With OFR2, we obtain for SrGeP in P4/nmm (remark: doubtful: it includes the strain energy of another functional's geometry) a formation energy per atom of -0.71 eV atom⁻¹.

With PET-OMat-S (machine-learned potential), we obtain for Y3LiNiCuAl3 in P-6 a formation energy per atom of -0.42 eV atom⁻¹.

Calculations on AlGaAs2O8 in I-4m2 with DFT (PBEsol) yield a formation energy per atom of -1.59 eV atom⁻¹.

With DFT (PBEsol), we obtain for K2AlH5 in P4/mmm a formation energy per atom of -0.26 eV atom⁻¹.

Calculations on RbNaMg2As2 in P4mm with PBEsol+D3(BJ) yield a formation energy per atom of -0.69 eV atom⁻¹.

With HSE06 hybrid DFT, we obtain for K2HgPbO4 in P2/m a formation energy per atom of -0.93 eV atom⁻¹.

With SCAN+rVV10, we obtain for NbV2Al3 in C2/m a formation energy per atom of -0.30 eV atom⁻¹.

Calculations on K2Na2SeTe in P4mm with MS-PBEl yield a formation energy per atom of -1.09 eV atom⁻¹.

Calculations on CdHg2ZnTe4 in P3m1 with DFT (PBEsol) yield a formation energy per atom of -0.25 eV atom⁻¹.

Calculations on Ti2NbZn in I4/mmm with DFT (PBEsol) yield a formation energy per atom of -0.08 eV atom⁻¹.

With HSE06 hybrid DFT, we obtain for GeSi2 in I41/amd (remark: doubtful: it includes the strain energy of another functional's geometry) a formation energy per atom of 0.01 eV atom⁻¹.

Calculations on Sn2SiGeSe6 in R3 with DFT-LDA yield a formation energy per atom of -0.18 eV atom⁻¹.